{"formula": "low-density a-InGaZnO4 (ρ = 4.75 g/cm³)", "case": "Ga atom (bonded to 4 O at 1.80 to 1.87 Å), melt-quench model no. 1, without defects", "xc": "HSE06 on r²SCAN geometries", "remark": "such values missed their lab check; a learned potential made the glass; the sign means little, as η is near 1", "C_Q (e²qQ/h) of ⁷¹Ga [MHz]": -12.4}